Calculated properties

Calculations on the (010) facet of V3C (Pnma, no. 62) (thickness t = 9.8 Å) with r2SCAN+rVV10 yield a density of states within about 0.2 eV of the Fermi level of 0.902 states/eV per atom.
With vdW-DF3-opt1, we obtain for the (110) surface of VPt3Zn2 (P4/mmm) (7.8 Å film) a density of states within about 0.2 eV of the Fermi level of 0.775 states/eV per atom.
With HSE06 hybrid DFT, we obtain for the (10-10) facet of ZrIrP (P-62m, no. 189) (thickness t = 22.1 Å) a density of states within about 0.2 eV of the Fermi level of 0.359 states/eV per atom.
Calculations on the (001) facet of BaAg2AlSe4 (I222, no. 23) (thickness t = 12.0 Å) with HSE06 hybrid DFT yield a density of states within about 0.2 eV of the Fermi level of 0.220 states/eV per atom.